Computed values

crystal  symmetry  case  method  remark  result
TiRu2Al  P4/mmm  under uniaxial strain of +1% in the [001] direction  SevenNet-0 (machine-learned potential)  -  strain energy per atom 0.568 meV/atom; uniaxial stress σ (positive in tension) 1.333 GPa
Ge4SSe3  Cm  -  DFT (LDA)  doubtful: it includes the strain energy of another functional's geometry  energy relative to the Pm ordering -0.452 meV/atom